Simulation summary

At the r2SCAN+rVV10 level, a film of I-42d CuBSe2(101) on F-43m SiGe(110) shows a W_sep of 1.34 J m-2, a smallest cross-interface atomic separation of 2.22 Å and an interfacial dipole energy of -0.445 eV.